Calculated properties

We ran rev-vdW-DF2 on the band of the bend of OH bonded to Al and Si (mixed with the rock of CH3 bonded to Al; the lower in wavenumber of 2 such; one mode per cell) at the reacting site after the step O-SiMe3* + AlMe3 → O-AlMe2* + SiMe4 (earlier: SiMe3(NMe2) binds at O-H and loses NMe2 as HNMe2) on SiO2(101) (α-cristobalite, 4.9 single silanols/nm²) (in-plane cell area of 1.6 nm²) (remark: such values missed their lab check in r2SCAN+rVV10; the product may have lower forms; less sure, as it couples to atoms that were held) and found that its ω_harm is 561 1/cm.